compound	system	theory	remark	highest occupied energy level of the slab relative to vacuum after the reaction step and removal of any gaseous product [eV]	position of the slab's lowest empty electronic level after the step and loss of any gaseous product (vacuum level set to zero) [eV]	outward dipole difference per cell, μ_final − μ_initial, between the surfaces after and before the step, with any gaseous product desorbed [e Å]
H-covered 4H-SiC(000-1) with one adatom bound to each topmost C	etch step (*Si)CH3 → *SiH + CH2(g) (CH2 leaving; once the site has reacted with 2 H2), simulation cell of 0.98 nm²	r2SCAN+rVV10	may include the relief of strain in an etched pit; on the hexagonally stacked one of this polytype's two terraces	-4.24	-1.43	0.01